Calculations on ordered Cd0.5Hg0.5Br2 (P-4m2, no. 115) with PBE+D3(BJ) yield a conduction-band effective mass of 0.29 m_e.
With r²SCAN, we obtain for HfO5W (Pmm2, no. 25) a conduction-band effective mass of 1.09 m_e.
Calculations on BiInGa2O6 (R3) with GGA-PBEsol yield a conduction-band effective mass of 0.56 m_e.
Calculations on Ba3In2O6 (I4/mmm, no. 139) (-1.6% biaxial strain in the (100) plane) with DFT-LDA yield a conduction-band effective mass of 0.30 m_e.